Computed values

| Compound | Symmetry | Functional | Result |
|---|---|---|---|
| CsCl-type ZrRu | - | HSE06 | theoretical band gap 0.00 eV |
| MgTl2S4 | R-3m | SOGGA11-X | theoretical smallest direct gap 3.150 eV |